DFT results

| crystal | system | method | remark | relative energy with respect to the ferroelectric Pca2_1 film [meV per formula unit] |
|---|---|---|---|---|
| Ti-doped antipolar orthorhombic Pbca Hf0.5Zr0.5O2 with 6.25% of the cation sites occupied by Ti | epitaxially strained to the (001) plane of the polar phase at +3% biaxial strain, in its own lowest-energy orientation, single Hf15Zr15Ti2O64 SQS | GGA-PBEsol | not checked against measurements | -10.1 |
| Ge-doped monoclinic Hf0.5Zr0.5O2 (P21/c) with 6.25% of cation sites substituted | epitaxially strained to the (001) plane of the polar phase at +1% biaxial strain, in its own lowest-energy orientation, single Hf15Zr15Ge2O64 SQS | LDA | not checked against measurements | -40.3 |